Computed values

SiO₂ of zeolite framework type ATO at a temperature of 355 K and a pressure of 1.6 bar, 20% Xe, balance Kr by VASP (rev-vdW-DF2) => selectivity 14.4